Calculated properties

r²SCAN+rVV10 run on pristine Ru(0001), O atom (bonded to Ru) of intact adsorbed RuO4, coverage 0.99 per nm² (remark: partly dissociated, with a bond stretched by over 18%; at best metastable, as a reacted form is lower) finished: bond length O-Ru = 1.67 Å, height above the adsorbate-free surface's top heavy atom = 3.4 Å